Simulation summary

Q: What does HSE06@PBE give for the (11-20) CaSrF4 surface (No. 166) (7.9 Å thin film)?
A: The computed band gap is 7.62 eV.

Task: estimate the HSE06@PBE result for the (100) matlockite-type SrFBr surface (No. 129) (4.2 Å thin film).
Answer: computed minimum direct band gap 5.928 eV

Task: estimate the r2SCAN+rVV10 result for the (100) Ge3Si surface (No. 12) (19.5 Å film with H-terminated surfaces).
Answer: E_vac − E_VBM 4.52 eV

Task: estimate the PBEsol result for Al2InGaSb4 (No. 111).
Answer: formation energy per atom -0.09 eV/atom

Task: estimate the PBEsol result for a neutral P vacancy (site 2 of 3) in Ga4Al2N3P3 (P3m1) (36-atom cell).
Answer: mean outward NN displacement Δr around the defect -0.429 Å and max. displacement of host atoms 0.543 Å

Task: estimate the PBE result for a neutral C-on-Si antisite (site 2 of 2) in TiSiC2 (P3m1) (32-atom cell, from the pure elements).
Answer: formation energy 4.49 eV

Task: estimate the PBE result for the (001) ullmannite-type PdSbS surface (12.5 Å thin film).
Answer: surface formation energy 0.40 J/m²

Task: estimate the PBEsol result for the (010) NbMo5 surface (No. 65) (6.7 Å thin film).
Answer: density of states N(E) averaged over approximately EF ± 0.2 eV 0.961 states/eV per atom

Task: estimate the PBE result for a sheet of WVSeS3 (remark: doubtful: it includes the strain energy of another functional's geometry).
Answer: enthalpy of mixing from the two-dimensional end members WVS4 and WVSe4 of the same structure type 1.583 meV/atom

Task: estimate the PET-OMat-S (machine-learned potential) result for Ge5Si7 (No. 8).
Answer: B0 73 GPa

Q: What does r2SCAN+D3(BJ)-ATM give for MgCd2Zn3O6 (No. 157)?
A: The formation energy per atom is -1.67 eV/atom.

Task: estimate the PBEsol result for K4Mg4SbAs3 (No. 107).
Answer: S-wave velocity of the polycrystalline material 2.433 km/s and elastic Debye temperature θD 265.2 K

Task: estimate the PET-OMat-S (machine-learned potential) result for Ga4P3As (No. 38).
Answer: cell volume per atom 21.6 A^3/atom

Q: What does LDA give for a sheet of In2SeS (No. 160) (layer number N = 1) (remark: doubtful: it includes the strain energy of another functional's geometry)?
A: The formation energy per atom is -0.52 eV/atom.

Q: What does GFN1-xTB (tight binding) give for GeSi2C3 (No. 8)?
A: The density of states N(E) averaged over approximately EF ± 0.4 eV is 0.235 states/eV per atom.

Q: What does HSE06@PBE give for a sheet of aluminum chloride?
A: The CBM depth below vacuum is 1.79 eV.